DFT (r2SCAN) gives AlAg$_2$BSe$_4$ (I-4) a strongest infrared line of 537 cm-1, a strongest infrared line's intensity of 852 km/mol, a total infrared intensity of 2262 km/mol and a highest polar longitudinal frequency of 554 cm-1.
r²SCAN and HSE06 gives CuInO$_5$P (Pnma) a strongest infrared line of 962 cm-1, a strongest infrared line's intensity of 1217 km/mol, a total infrared intensity of 5705 km/mol and a highest polar longitudinal frequency of 1184 cm-1.
r²SCAN+rVV10 and r²SCAN predicts that NbS2F2 (P-1) has a strongest infrared line of 415 cm-1, a strongest infrared line's intensity of 736 km/mol, a total infrared intensity of 1397 km/mol and a highest polar longitudinal frequency of 594 cm-1.
r²SCAN+rVV10 and r²SCAN predicts that InMgBr$_3$ (Pnma) has a strongest infrared line of 198 cm-1, a strongest infrared line's intensity of 275 km/mol, a total infrared intensity of 1013 km/mol and a highest polar longitudinal frequency of 297 cm-1.
r²SCAN and HSE06 gives potassium tetrafluorocuprate(II) (Cmce) a strongest infrared line of 416 cm-1, a strongest infrared line's intensity of 272 km/mol, a total infrared intensity of 1179 km/mol and a highest polar longitudinal frequency of 526 cm-1.
r²SCAN+U and HSE06 gives MnTe$_6$O$_{13}$ (R-3) a strongest infrared line of 310 cm-1, a strongest infrared line's intensity of 2868 km/mol, a total infrared intensity of 19467 km/mol and a highest polar longitudinal frequency of 796 cm-1.
r²SCAN+U and HSE06 gives PdNiCsF$_5$ (Imma) a strongest infrared line of 519 cm-1, a strongest infrared line's intensity of 450 km/mol, a total infrared intensity of 1562 km/mol and a highest polar longitudinal frequency of 585 cm-1.
DFT (r2SCAN) predicts that dittmarite-type KMgPO$_4$·H$_2$O has a strongest infrared line of 3575 cm-1, a strongest infrared line's intensity of 976 km/mol, a total infrared intensity of 6182 km/mol and a highest polar longitudinal frequency of 3601 cm-1.
DFT (r2SCAN) predicts that Zn$_3$CdO$_4$ (Pmn2$_1$) has a strongest infrared line of 378 cm-1, a strongest infrared line's intensity of 1327 km/mol, a total infrared intensity of 4212 km/mol and a highest polar longitudinal frequency of 553 cm-1.
r²SCAN and HSE06 gives Au$_2$PdF$_8$ (P2$_1$/c) a strongest infrared line of 554 cm-1, a strongest infrared line's intensity of 450 km/mol, a total infrared intensity of 2000 km/mol and a highest polar longitudinal frequency of 638 cm-1.
DFT (r2SCAN) predicts that TiCaGe$_2$O$_7$ (C2) has a strongest infrared line of 718 cm-1, a strongest infrared line's intensity of 1957 km/mol, a total infrared intensity of 11595 km/mol and a highest polar longitudinal frequency of 906 cm-1.
r²SCAN+rVV10 and r²SCAN predicts that NbSeBr3 (P2/c) has a strongest infrared line of 227 cm-1, a strongest infrared line's intensity of 219 km/mol, a total infrared intensity of 501 km/mol and a highest polar longitudinal frequency of 336 cm-1.